Computed values

SiO2 (space group Cc), (010) surface plane, 8.8 Å thick by DFT (PBE) → surface energy 1.72 J/m²; vs experiment: SiO2 (amorphous): mean surface energy 0.259 J/m² (296 K, surface in air, HF solution calorimetry)
ordered Si0.5Ge0.25Sn0.25 (space group P3m1) by DFT (r2SCAN) (remark: doubtful) → density of states within about 0.2 eV of the Fermi level 0.062 states/eV per atom
WSeTe (space group Cm), Nb substituting for W (next to 1 Se and 5 Te), 1 in 8 by PBE+D3(BJ) → substitution energy -0.84 eV
InGaO3 (space group R-3), (0001) surface plane, 9.5 Å thick by DFT (PBE) → electron affinity 4.59 eV
TaNbO5 (space group P2/m), As-for-O substitution (AsO) (site 5 of 6), 10% As doping by DFT (PBE) (remark: doubtful) → net spin moment of the cell 0.140 μB, largest spin moment on one atom 0.042 μB
ordered Sb4Te1.5Se1.5 (space group C2/m) by PET-OMAD-S+D3(BJ) (machine-learned potential) → shear modulus (Hill average) 20.62 GPa, Young's modulus (Hill average) 54.18 GPa, highest zone-centre vibration of the computed cell 177.3 cm⁻¹
NbV, thin film exposing the (010) face, ~14 Å slab cut parallel to the {110} planes of the cubic parent structure by DFT (PBEsol) → density of states within about 0.2 eV of the Fermi level 1.448 states/eV per atom
ordered Hf0.5Zr0.5O2 (space group I-4m2) by DFT (PBEsol) → computed smallest direct gap 4.293 eV